Computed values

* IrRh₂Al₃ (C2/m, no. 12), point defect Ge_{Al} (next to 2 Ir and 6 Rh), 1 out of 12: TPSS N(E) within ~0.4 eV of EF 0.351 states/eV per atom
* GeSi₅N₈ (Pm, no. 6), neutral point defect Ge_{N} (site 6 of 8), 28-atom host supercell: DFT (PBE) (remark: doubtful) total magnetization of the cell 0.500 μ_B, largest atomic spin magnetic moment 0.055 μ_B
* SnHfO3 (R-3): BLYP (remark: doubtful: it includes the strain energy of another functional's geometry) ΔEf -2.65 eV per atom
* In2AlP2Sb (Imm2), (010) surface, 10.7 Å film: DFT-LDA (remark: doubtful: it includes the strain energy of another functional's geometry) E_surf 0.74 J/m^2